r²SCAN on r²SCAN+rVV10 geometries predicts that a Pca2_1 ZrO2 (101) slab in vacuum (8 cation layers) (polar axis c, at +1.5% biaxial strain, bare) (remark: not checked against measurements; includes the effect of the field from its faces' net charge; it may have no barrier to the lower form; only metastable) has a surface excess energy per unit area, averaged over both sides and referenced to the equally strained crystal of 1.841 J/m² and an E − E_bulk(monoclinic P21/c, unstrained) of 610.1 meV per cation.
ωB97M-V//PBE0-D3(BJ) gives the gas-phase reaction Zr(OiPr)4 → ZrH(OiPr)3 + Me2CO (remark: not checked against measurements) a heat of reaction at 298 K (ΔH, negative if exothermic) of 212.3 kJ/mol, a Gibbs energy change on reaction at 298 K and 1 bar of 165 kJ/mol, a Gibbs energy change on reaction at 500 K and 1 bar of 130 kJ/mol and a Gibbs energy change on reaction at 700 K and 1 bar of 95 kJ/mol.
HSE06 on r²SCAN geometries gives an O atom (bonded to 1 In, 1 Ga and 2 Zn; 3.24 Å from the defect) at interstitial H (charge -1; as H on metal; nearest metals In at 1.8 Å, Zn at 1.8 Å, In at 2.8 Å, Zn at 2.8 Å and Zn at 3.0 Å) in amorphous In-Ga-Zn-O (In:Ga:Zn = 3:1:2) (remark: such values missed their lab check; a learned potential made the glass; usually not the lowest form at this charge; includes a lasting rearrangement of the glass) a ¹⁷O quadrupolar coupling constant C_Q of -2.83 MHz.
HSE06 hybrid DFT gives interstitial As in alpha-Al2O3 [R-3c] (charge +3) a shortest As–O distance around As (×3) of 1.76 angstrom and a radial force constant kr between As and each of its 3 nearest O neighbours of 21.8 eV/Å².
PBEsol (partly with r²SCAN force constants) + T-matrix and Boltzmann transport predicts that Zr_Ga in GaInO4Zn [R3m] (ordered model, charge +1, no free-carrier scattering, 1e20 defects/cm³, averaged over directions) (remark: the same calculation in r2SCAN missed its lab check on dopants that give free carriers; the defect's scattering is probably a little low; the real, disordered material conducts heat much less well; probably a little high, from the phonon mesh) has a κL reduction at room temperature of 5.1 % and a defect-induced thermal resistivity at room temperature of 2.3 m K/kW.
ωB97M-V//ωB97X-D3(BJ) gives gaseous MnH(CO)2 (name: dicarbonylhydridomanganese) (remark: a ground state's spin is unsure) a weight of Mn-centered 3d orbitals in the vertical-ionization hole orbital of 39 %, a weight of C-centered 2p orbitals in the vertical-ionization hole orbital of 31 %, a weight of O-centered 2p orbitals in the vertical-ionization hole orbital of 18 %, a weight of Mn-centered 4s orbitals in the vertical-ionization hole orbital of 5 % and an rms radius of the orbital vacated by ionization without geometry relaxation of 1.9 angstrom.
optB88-vdW//rev-vdW-DF2 predicts that the reaction CCHCH2CCCH2CH2CO* + O* → CCHCHCCCH2CH2CO* + OH* on the Ru(0001) surface (remark: the same calculation in rev-vdW-DF2 missed its lab check) has an activation barrier with respect to the separately adsorbed reactants of 1.52 eV.
r²SCAN+rVV10 gives H2 adsorbed on amorphous Si3N4 (4.3 NH2/nm², 4.3 NH/nm²) after the reaction Mo(cht)(CO)3 → Mo(cht)(CO)2* + CO (1.16 nm² cell) (remark: one patch of a glass that a learned potential made; the slab has a lower form) an adsorption-induced change in cell dipole moment, positive with the positive end outward of 0.00 e Å, a shift in the adsorption energy due to zero-point vibrations of 0.06 eV and a ΔS_ads^harm at 250 °C, 1 bar of -78 J/(mol K).
ωB97X-D3(BJ) predicts that gaseous MoO2F2⁻ (doublet, anion of: difluorodioxomolybdenum) has a q_Hirshfeld(Mo) of 0.73 e, a Hirshfeld partial charge on each oxygen atom of -0.49 e, a Hirshfeld partial charge on each fluorine atom of -0.37 e, a spin population (Hirshfeld) of the molybdenum atom of 0.83, a Hirshfeld spin density on each oxygen atom of 0.02 and a Hirshfeld spin density on each fluorine atom of 0.06.
optB88-vdW//rev-vdW-DF2 gives Ir(CH2CHCH2)2(ads) → Ir(CH2CHCH2)(CH2CCH2)(ads) + H(ads) on the Ir(111) surface (remark: this method puts whole depositions too far uphill) a reaction energy at infinite separation of the adsorbed species of -0.23 eV.
harmonic transition-state theory on optB88-vdW//rev-vdW-DF2 gives MoOF(ads) → MoF(ads) + O(ads) on the Mo(111) surface (remark: the same calculation in rev-vdW-DF2 missed its lab check on barriers) a log10 of the rate constant of the forward reaction in s⁻¹ at 200 °C of 4.7, a log10 of the rate constant of the forward reaction in s⁻¹ at 300 °C of 6.1, a log10 of the rate constant of the forward reaction in s⁻¹ at 400 °C of 7.2 and a log10 of the reverse rate constant in s⁻¹ at 300 °C, per site at unit coverages of 7.5.
r²SCAN+rVV10 predicts that a 6-atom Zn cluster on bare AlN(10-10) (lowest form found, unreacted with the surface) (remark: this method missed its lab check; a larger cell may hold a lower, longer shape) has an energy gain per atom on clustering of isolated adatoms (positive if clustering is favourable) of 0.21 eV, a ΔE for detaching one adatom to infinite separation on the surface of 0.00 eV, a formation energy per metal atom (reference: bulk metal) of 0.40 eV, an Eb = (E_slab + n E_atom − E_cluster/slab)/n of 1.29 eV, an energy required to break up into separate 4- and 2-atom clusters on the surface of 0.94 eV and an energy required to break up into separate 3- and 3-atom clusters on the surface of 0.97 eV.
r²SCAN+rVV10 predicts that one Ne atom in non-crystalline Nb2O5 (at one cell's bottleneck, in a ring of 5 Nb and 5 O atoms, centred 2.13 Å from the nearest atom of the undisturbed glass, closest contact Ne to O 2.33 Å, at the transition state) (remark: a learned potential made the glass) has a QTAIM charge of Ne of -0.04 e, a max. atomic displ. (host atoms) of 0.24 angstrom and a strain energy E_strain of the host glass of 0.15 eV.
HSE06 hybrid DFT predicts that iron diffusing interstitially in 4H-CSi (path: the lowest for long-range travel within one plane, charge 0) (remark: a rival form or path lies close; not checked against measurements) has a migration volume (positive if pressure raises the barrier) of 5.2 Å3.
HSE06+rVV10 on r²SCAN+rVV10 geometries predicts that single Rh atom on freestanding 1H-phase WS2 monolayer with both S atoms removed from each of two neighbouring columns (remark: the same calculation in r2SCAN+rVV10 missed its lab check) has a binding energy at the most stable site, relative to the free atom (positive = bound) of 4.65 eV, an ETS (through-sheet penetration, free atom = 0) of -2.39 eV, an energy of the lowest-energy site referenced to the adatom on the pristine sheet of -2.26 eV and an energy relative to an adatom on the pristine sheet at the transition state for passing through of 0.00 eV.
r²SCAN ΔSCF on r²SCAN+rVV10 geometries gives a C atom (bonded to 2 H and 2 C) of intact adsorbed Si(nPr)Cl3 on hydroxylated monoclinic HfO2(-111), with 2.3 terminal OH and 2.3 bridging OH per nm² (coverage 0.76 per nm²) (remark: not checked against measurements; at best metastable, as a reacted form is lower) a core-level C 1s binding-energy shift (relative to C bonded to 2 H and 2 C in gaseous Si(nPr)Cl3) of -0.99 eV, an initial-state part of the C 1s shift (relative to C bonded to 2 H and 2 C in gaseous Si(nPr)Cl3) of -0.12 eV and a final-state (screening) part of the C 1s shift (relative to C bonded to 2 H and 2 C in gaseous Si(nPr)Cl3) of -0.87 eV.
a mean-field microkinetic model on rev-vdW-DF2 (worse than guessing on published processes) predicts that thermal ALD of RuAl on Al-terminated RuAl(100) from Ru(acac)2(CO)2, then Al(N(CH3)2)3, then H2 (doses: 10 Pa for 2 s then 100 Pa for 10 s then 100 Pa for 10 s, with 5 s purges, acac: acetylacetonate) (remark: this model missed its lab check; the model has no sink for the precursor's carbon, so any that stays limits growth; saturation is unsure, as dense layers rebuild the surface; no growth of RuAl, with solid Al2O3 favoured; that may be false, as this functional puts deposition too far uphill; the co-reactant alone keeps depositing its own metal; not yet steady) has a net Al deposition per ALD cycle at 400 °C of 0.52 atoms/nm² and a net Ru deposition per ALD cycle at 400 °C of 0.15 atoms/nm².
r2SCAN meta-GGA predicts that fluorine incorporated in place of oxygen in the amorphous Ga2O3 network (at an O site originally bonded to Ga at 1.90 Å, Ga at 1.90 Å, Ga at 1.98 Å) (remark: a learned potential made the glass; not checked against measurements; one site in one model) has a charge-state transition level (+/−) under the CBM of -0.17 eV.
r²SCAN+rVV10 predicts that a single H atom adsorbed on free-standing puckered GeSe monolayer (remark: such values missed their lab check) has a charge-state transition level (+/−) referenced to the VBM of 0.83 eV, a charge-state transition level (+/−) under the CBM of 0.78 eV and a position of the +1/-1 defect transition level relative to E_vac of -4.16 eV.
DD-PBE0 on HSE06 geometries gives the O_i–O_i pair in α-quartz O2Si [P3_221] (charge +1, spin 1/2, about C2 symmetry, nucleus: O with 1 O at 1.16 Å, part of the defect and with the most spin, mean of 2 alike) a Fermi contact hyperfine coupling a_iso of ¹⁷O of -53.5 MHz, an anisotropic part b of the ¹⁷O hyperfine interaction (A∥ = a_iso + 2b) of -95.7 MHz, an electric quadrupole interaction constant eQV_zz/h of O-17 of 9.88 MHz and a N↑ − N↓ in the atom's Voronoi cell of 0.510 electrons.
r²SCAN-D4//ωB97X-D3(BJ) predicts that the RuCl2(CO)⁻ + CO channel of dissociative attachment to RuCl2(CO)2 in the gas phase (remark: not checked against measurements) has a 0 K thermochemical limit for the reaction of -1.22 eV.
PBE0-D3(BJ)//ωB97X-D3(BJ) gives electron-attachment-induced dissociation of gaseous PdO into Pd⁻ and a neutral oxygen atom (remark: not checked against measurements) a 0 K thermochemical limit for the reaction of 1.82 eV.
DFT (PBEsol) gives anatase TiO2 with 1 Al for Ti and 1 Ta for Ti in 16 formula units (lowest arrangement found, stress-free) (remark: the same calculation in r2SCAN+rVV10 missed its lab check; these methods wrongly put other TiO2 phases below rutile) an energy with the rutile phase taken as zero of -46.6 meV per formula unit.
PBEsol on rescaled r²SCAN geometries gives a free-standing 1.19 nm diameter [100] nanowire of NTi [Fm-3m] (50 atoms per repeat, as Ti25N25, 300 K, current along the wire) (remark: not checked against measurements) a ballistic conductance of 16.8 G₀, a G_ballistic/A of 1.18 ×10¹⁵ S/m², a ratio of ballistic conductance per cross-sectional area to that of the bulk of 1.04 and a bulk-normalized conductivity (CRTA, same τ as bulk) of 0.860.